rVV10 run on Pt2Si2SO5 [Cm] (remark: doubtful: the cell and its end members may not have kept one structure) finished: energy relative to the composition-weighted average of PtSiS3 and PtSiO3 in their C2/m forms = 137.9 meV per atom
HSE06 run on Pt2Si2S3O3 [Cm] (remark: doubtful: it includes the strain energy of another functional's geometry) finished: energy relative to the composition-weighted average of PtSiS3 and PtSiO3 in their C2/m forms = 20.67 meV per atom